Computed values

| Formula | Case | Theory | Remark | Reaction energy from separated reactants to separated products [eV] |
|---|---|---|---|---|
| silicon dangling bond with one germanium and two silicon neighbors close to the interface of nitrided SiO2 on Si0.75Ge0.25(110) coherently strained to silicon | 0.9 Å into the Si0.75Ge0.25 from interface 2, total charge 0, reaction: Si• + H2 → Si-H + H | DFT-r2SCAN | one path at one site in one model; the same calculation in HSE06 missed its lab check | 1.24 |